Simulation summary

HISS gives In2GaAl2Sb5 (R3m) a CBM effective mass of 0.08 mₑ.
r2SCAN+D3(BJ) predicts that HgIn₂TeSe₃ (Cm, monoclinic) has a CBM effective mass of 0.12 mₑ.
r2SCAN meta-GGA predicts that K2Li2TiSe4 (C2/m) (remark: doubtful) has a CBM effective mass of 0.55 mₑ.
r2SCAN meta-GGA gives BaPtF (R3̄m, rhombohedral) a CBM effective mass of 0.35 mₑ.
MGGAC predicts that BiSbTe₂S (P2/m, monoclinic) has a CBM effective mass of 0.15 mₑ.
BLYP gives RbAuH₃ (I4/mmm, tetragonal) a CBM effective mass of 0.49 mₑ.
vdW-DF-cx predicts that GaAl₄As₂P₃ (I4̄m2, tetragonal) (remark: doubtful) has a CBM effective mass of 0.36 mₑ.
DFT (PBEsol) predicts that CsScBiH (P3m1) (remark: doubtful) has a CBM effective mass of 3.51 mₑ.
r2SCAN meta-GGA predicts that BaCdO₂ (P3₁21, trigonal) has a CBM effective mass of 0.42 mₑ.
SG4 predicts that Na₄Br₃I (Pm3̄m, cubic) has a CBM effective mass of 0.30 mₑ.
HISS predicts that KInSe (Cmcm, orthorhombic) has a CBM effective mass of 0.16 mₑ.
r2SCAN+SOC gives FrLiMgTeSe (C222₁, orthorhombic) a CBM effective mass of 0.22 mₑ.
HISS+SOC gives Sc₄S₄TeSe (C2/m, monoclinic) (remark: doubtful) a CBM effective mass of 0.67 mₑ.
r2SCAN+D3(BJ) gives Ba2SrAs2O8 (R-3m) a CBM effective mass of 0.43 mₑ.
HLE17 predicts that CaMg₃Bi₂N₆ (P1, triclinic) has a CBM effective mass of 0.30 mₑ.
DFT (PBEsol) predicts that Zn₃STe₂ (Imm2, orthorhombic) has a CBM effective mass of 0.11 mₑ.
optB88-vdW predicts that Li2BaCaP2 (P-3m1) has a CBM effective mass of 0.46 mₑ.
DFT (PBEsol) predicts that BaMgO₂ (P4/nmm, tetragonal) has a CBM effective mass of 0.51 mₑ.
DFT (PBEsol) predicts that Cs₃Li₃P₂ (R3̄m, rhombohedral) has a CBM effective mass of 0.22 mₑ.
r2SCAN meta-GGA predicts that Cs₂Be₂BrCl₅ (Cm, monoclinic) has a CBM effective mass of 0.41 mₑ.
MGGAC predicts that MgHgSn₂As₄ (I4̄, tetragonal) has a CBM effective mass of 0.08 mₑ.
DFT (PBEsol) predicts that YTl₂InCl₆ (R3, rhombohedral) (remark: doubtful) has a CBM effective mass of 0.95 mₑ.
TPSS gives NaSbO2 (C2/c) a CBM effective mass of 0.47 mₑ.
HSE06 hybrid DFT gives Fr₆H₂Br₃Cl (Cm, monoclinic) a CBM effective mass of 0.43 mₑ.